DFT results

| Formula | Space group | Method | Computed VBM–CBM gap [eV] |
|---|---|---|---|
| ordered Cs1.5Rb0.5NaP | P3m1, #156 | GW (G₀W₀@PBE) | 0.88 |